Computed values

At the LAK on r2SCAN geometries level, a Ga atom (bonded to 5 O at 1.82 to 2.18 Å) in amorphous Ga2O3 (a-Ga2O3) (quenched sample no. 7, free of defects) (remark: such values missed their lab check; a learned potential made the glass) shows a ⁷¹Ga NMR quadrupolar coupling parameter C_Q of -20.9 MHz.